Computed values

Task: estimate the r2SCAN+U result for Ag1 F6 Ni1 Sr1 (space group P2_1/c, No. 14).
Answer: hole effective mass along a direction 10° from [10−1] 1.5 m_0, hole effective mass along the b axis 2.3 m_0 and hole effective mass along a direction 13° from [101] 9.2 m_0